Calculated properties

A neutral Te vacancy (site 2 of 2) in Tl2Cu2GeTe4 (Fmm2) (36-atom cell, from the pure elements) was studied in HSE06 hybrid DFT (remark: doubtful: it includes the strain energy of another functional's geometry), where its defect formation energy equals 1.42 eV.
Within PBEsol+D3(BJ), neutral bromine on the chlorine site in InClBr<sub>2</sub> (C2, No. 5) (32-atom cell, from the pure elements) (remark: doubtful: it includes the strain energy of another functional's geometry) is found to have a defect formation energy of 0.15 eV.
Neutral interstitial nickel in La<sub>2</sub>Ni<sub>4</sub>AgP<sub>3</sub> (P-4m2, No. 115) (30-atom cell, from the pure elements) was studied in BLYP (remark: doubtful: it includes the strain energy of another functional's geometry), where its defect formation energy equals 2.12 eV.
Within PBEsol+D3(BJ), a neutral lanthanum vacancy defect (site 2 of 2) in CaLa<sub>2</sub>Se<sub>4</sub> (P2/m, No. 10) (28-atom cell, from the pure elements) (remark: doubtful: it includes the strain energy of another functional's geometry) is found to have a defect formation energy of 8.48 eV.
A neutral nitrogen vacancy defect in Zr<sub>4</sub>N (Pm-3m, No. 221) (40-atom cell, N-rich) was studied in PET-MAD-S 1.6 (machine-learned potential), where its defect formation energy equals 4.53 eV.
A neutral Pb vacancy (site 4 of 7) in Pb7S5SeTe (Cm) (42-atom cell, from the pure elements) was studied in MACE-MPA-0 (machine-learned potential), where its defect formation energy equals 1.29 eV.
Within r2SCAN+SOC, a neutral tin vacancy defect (next to 12 Cu and 4 Sn) in ScCu<sub>8</sub>Sn<sub>3</sub> (P3m1, No. 156) (36-atom cell, from the pure elements) (remark: doubtful: it includes the strain energy of another functional's geometry) is found to have a defect formation energy of -0.26 eV.
Within SCAN, a neutral platinum vacancy defect in Pt<sub>2</sub>Al<sub>3</sub> (P-3m1, No. 164) (45-atom cell, Pt-rich) (remark: doubtful: it includes the strain energy of another functional's geometry) is found to have a defect formation energy of 3.82 eV.
Neutral antisite indium on the aluminum sublattice (InAl) in ordered In0.25Ga0.25Al0.5N (I-42m, #121) (40-atom supercell, referenced to the pure elements) was studied in DFT (PBEsol), where its defect formation energy equals 3.10 eV.
Neutral interstitial barium in BaMg<sub>2</sub>Ag<sub>4</sub>Zn (R-3m, No. 166) (32-atom cell, from the pure elements) was studied in HSE06 hybrid DFT (remark: doubtful: it includes the strain energy of another functional's geometry), where its defect formation energy equals 2.21 eV.
Within r2SCAN meta-GGA, a neutral sulfur vacancy defect (next to 2 Hf and 1 Mo) in SnHf<sub>2</sub>MoS<sub>8</sub> (C2/m, No. 12) (24-atom cell, from the pure elements) is found to have a defect formation energy of 1.87 eV.
Within DFT (PBEsol), a neutral Ag-on-Sn antisite in Ag3SnSe3 (R-3) (28-atom cell, from the pure elements) is found to have a defect formation energy of 1.10 eV.
Within DFT (PBEsol), neutral lanthanum on the manganese site in La<sub>2</sub>MnIr<sub>3</sub> (R-3m, No. 166) (24-atom cell, from the pure elements) is found to have a defect formation energy of 0.88 eV.
Within PET-MAD-S 1.6 (machine-learned potential), a neutral B interstitial in La2Nb2O5S2 (I4/mmm) (33-atom cell, from the pure elements) is found to have a defect formation energy of 2.05 eV.
Within WC, a neutral oxygen vacancy defect (site 3 of 4) in BaAl<sub>4</sub>O<sub>7</sub> (C2/c, No. 15) (48-atom cell, from the pure elements) (remark: doubtful: it includes the strain energy of another functional's geometry) is found to have a defect formation energy of 5.95 eV.
A neutral lead vacancy defect (site 1 of 3) in Pb<sub>4</sub>SSe<sub>3</sub> (Pmm2, No. 25) (32-atom cell, from the pure elements) was studied in r2SCAN+rVV10, where its defect formation energy equals 2.76 eV.
Within r2SCAN+D3(BJ), a neutral O interstitial in RbBiF6 (R-3) (24-atom cell, from the pure elements) is found to have a defect formation energy of 2.35 eV.
Within r2SCAN meta-GGA, a neutral S vacancy in Zr4C2SbS (P-6m2) (32-atom cell, from the pure elements) is found to have a defect formation energy of 4.55 eV.
Within r2SCAN+D3(BJ), neutral indium on the antimony site (site 3 of 4) in In<sub>2</sub>Ga<sub>3</sub>AsSb<sub>4</sub> (Imm2, No. 44) (30-atom cell, from the pure elements) is found to have a defect formation energy of 1.55 eV.
A neutral Pt-on-Mg antisite (next to 7 Pt and 1 Rh) in Mg3RhPt2 (P-3m1) (48-atom cell, from the pure elements) was studied in r2SCAN+SOC (remark: doubtful: it includes the strain energy of another functional's geometry), where its defect formation energy equals 1.90 eV.
A neutral oxygen vacancy defect (site 1 of 4) in ScInGe<sub>2</sub>O<sub>7</sub> (C2, No. 5) (33-atom cell, from the pure elements) was studied in HSE06 hybrid DFT (remark: doubtful: it includes the strain energy of another functional's geometry), where its defect formation energy equals 3.73 eV.
Within TM, a neutral tellurium vacancy defect (site 2 of 2) in Hg<sub>4</sub>SeTe<sub>3</sub> (Pmn2<sub>1</sub>, No. 31) (32-atom cell, from the pure elements) (remark: doubtful: it includes the strain energy of another functional's geometry) is found to have a defect formation energy of 1.02 eV.
A neutral tin vacancy defect in SnPtGe (F-43m, No. 216) (24-atom cell, from the pure elements) was studied in DFT (PBEsol) (remark: doubtful), where its defect formation energy equals 1.28 eV.
Within HSE06 hybrid DFT, a neutral strontium vacancy defect in BaSr<sub>2</sub>S<sub>3</sub> (P-3m1, No. 164) (24-atom cell, from the pure elements) (remark: doubtful: it includes the strain energy of another functional's geometry) is found to have a defect formation energy of 8.55 eV.